First-principles data

At the SG4 level, tetragonal SnPbTe2 (#123) shows an energy of mixing from PbTe and SnTe in the Fm-3m structure of 8.088 meV/atom.
According to r²SCAN, SnPb3Te4 (Pm-3m) has an energy of mixing from PbTe and SnTe in the Fm-3m structure of 5.294 meV/atom.